Simulation summary

DFT (LDA) gives monoclinic C8H4Cl2N2 (C2/c) (4 GPa) a hole mass (harmonic mean over directions) of 1.290 m_e.
r2SCAN+rVV10 gives 2H-tungsten ditelluride (P6_3/mmc) (ε_[11-20] = -0.75%, uniaxial) a reflectance at 589 nm of 42.28 %, a refractive index at 589 nm of 4.410, an extinction coefficient at 589 nm of 1.136, a refractive index at 193 nm of 1.382 and an extinction coefficient at 193 nm of 2.131.
hybrid DFT (HSE06) gives rhombohedral Br6PdSr (R-3) (ε_[1-100] = -1%, uniaxial) a volume of 31.1 Å³/atom.
DFT (r2SCAN) predicts that D022 niobium trialuminide has a density of states within about 0.2 eV of the Fermi level of 0.147 states/eV per atom.
DFT (r2SCAN) gives orthorhombic CdSTe2Zn2 (C222) (+2% (001) biaxial strain) an energy relative to the unstrained cell of 5.168 meV/atom and a mean in-plane stress, positive in tension of 1.632 GPa.
DFT (r2SCAN) predicts that Ti2Co3NiAl10 (Amm2) (+0.8% uniaxial strain along [010]) has a longest distance from Al to its first shell of neighbours of 2.984 Å and a mean transverse strain of -0.166 %.
hybrid DFT (HSE06) predicts that orthorhombic magnesium orthotitanate (Imma) (8 GPa) has a computed smallest direct gap of 5.226 eV.
optB88-vdW gives tetragonal AlMo2Ti3 (P4/mmm) (4 GPa) a volume of 15.8 Å³/atom.